Formula & Space group & Case & Functional & Remark & Result \\
\hline
10H-PbI2 & P3m1 & sheet, 3 layers & PBE+D3(BJ) & - & conduction band minimum below the vacuum level 3.83 eV \\
HfZrBr₈ & P2 & - & SCAN & doubtful: it includes the strain energy of another functional's geometry & excess enthalpy over a mechanical mixture of P2/c ZrBr₄ and P2/c HfBr₄ -0.049 meV atom⁻¹ \\
Ge₅STe₄ & Cm & - & DFT (LDA) & - & calculated smallest valence-to-conduction band gap at the same k-point 0.669 eV \\
MnCoSb4 & P2/m & (110) surface, 5.7 Å film & DFT-PBE & - & calculated band gap Eg 0.00 eV \\
NbWS₂Se₂ & P6̄m2 & - & PBE+D3(BJ) & - & cell parameter a 3.272 angstrom; c-axis lattice parameter 12.40 angstrom \\
Ti8CN3 & Cmmm & (100) surface, 7.0 Å film & DFT (LDA) & doubtful: it includes the strain energy of another functional's geometry & E_surf 2.94 J m⁻² \\
W₂MoTe₃Se₃ & - & isolated sheet & GLLB-SC & - & calculated band gap Eg 1.75 eV \\
GaAl & Aem2 & (100)-oriented surface, t_film = 13.7 Å & DFT-PBE & - & average nearest-neighbor distance ⟨dNN⟩ 2.574 angstrom; slab thickness d between the centres of the outermost atoms 11.66 angstrom; smallest interatomic separation 2.554 angstrom \\
CdHgS₂ & P3m1 & - & SevenNet-l3i5 (machine-learned potential) & - & E_form -0.39 eV per atom \\
Hf₂Ti₂CN₃ & R3m & neutral V_{Hf} (next to 6 N), relative to the pure elements, supercell of 32 atoms & DFT-PBEsol & - & defect formation enthalpy ΔHf 3.60 eV \\
Co₂RhIr & Pmm2 & - & PET-OMat-S (machine-learned potential) & - & bulk modulus K 160 GPa \\
GaAlN₂ & P3m1 & (112̄0)-oriented surface, t_film = 6.3 Å & DFT (LDA) & doubtful: it includes the strain energy of another functional's geometry & E_surf 2.24 J m⁻² \\